crystal  symmetry  system  functional  remark  result
amorphous Ga2O3  -  O atom (bonded to 3 Ga; 2.96 Å from the defect) at an O vacancy (charge +2; the missing O was bonded to 3 Ga; nearest metals Ga at 2.1 Å, Ga at 2.1 Å, Ga at 2.3 Å, Ga at 2.7 Å and Ga at 3.1 Å)  r2SCAN  such values missed their lab check; a learned potential made the glass  oxygen-17 quadrupolar coupling C_Q 6.08 MHz; η (EFG) 0.68
perovskite CaTiO3 supercell of 8 formula units with 2 Ca replaced by La and another 1 Ca removed  -  lowest arrangement found, stress-free, space group Pmm2, pseudocubic axes a ≤ b ≤ c  PBEsol  not checked against measurements  lattice parameter along the a axis 3.810 Å; cell length b 3.820 Å; lattice parameter c 3.874 Å; volume per formula unit 56.38 Å³
(110) surface of molybdenum with a 2×1 superstructure of oxygen in threefold hollows at half-monolayer coverage  -  surface Mo atom (bonded to H, O and 10 Mo; 1.2 Å below the adsorbate-free surface's top heavy atom) beside reacted HexSH (split into C6H13S (on Mo) and H (on Mo)), adsorbed at a surface density of 0.89 × 10¹⁴ per cm²  r²SCAN+rVV10  other products may be lower  bond distance R(Mo–H) 1.98 Å; bond distance R(Mo–O) 2.04 Å; min. Mo-Mo bond distance 2.60 Å; longest Mo–Mo bond length 3.20 Å
freestanding (001)-oriented HfO2 thin film 6 cation layers thick, cut from the ferroelectric orthorhombic Pca2_1 phase  -  polar axis c, 1×2 cell, with 2 × (OH⁻ added on the positive face and H⁺ added on the negative face), doped with 1 Nb for Hf and 1 N for O per 52 Å² cell, dopants in the outermost cation layer at the polarization's positive face  LDA on r²SCAN+rVV10 geometries  not checked against measurements; includes a lasting rearrangement of the host  solution energy (taking up monoclinic NbON and giving off monoclinic HfO2) -0.510 eV per Nb
CNH* on tetragonal MoSi2(110) (Mo/Si termination)  -  -  rev-vdW-DF2  this method missed its lab check  formation energy relative to CH4(g), NH3(g) and H2(g) 1.59 eV
SiO2 on Si(001) (model 2)  -  Si atom (bonded to 2 O at 1.65 to 1.67 Å and 2 Si at 2.33 to 2.45 Å; 4.3 Å from the defect's centre; 0.4 Å into the amorphous SiO2 from the interface) at interstitial H (charge -1; 3.1 Å into the Si from the interface) in a stack  HSE06  one small model of the interface  IAO partial charge on Si in the ground state 1.04 e
Mo(NMe2)4 adsorbed on bare W(110)  -  coverage 0.88 × 10¹⁴ cm⁻², molecular state  r²SCAN+rVV10  partly dissociated, with a bond stretched by over 18%; at best metastable, as a reacted form is lower in r2SCAN+rVV10  adsorption-induced deformation energy of the surface 0.61 eV; deformation energy of the adsorbate 5.92 eV; ΔE_int of the deformed adsorbate and slab -11.36 eV; nonlocal dispersion component of E_ads -1.56 eV
SiO2  P3121  α-quartz structure, in tension along [10-11], other stresses relaxed  r2SCAN  the indices depend on the axes' setting, which may be turned 180° about c from the usual one  volume change at 27.5% tensile strain 9.2 %; volume change at 30% tensile strain 10.1 %; volume change at 32.5% tensile strain 11.5 %; volume change at 35% tensile strain 12.6 %; volume change at 37.5% tensile strain 14.6 %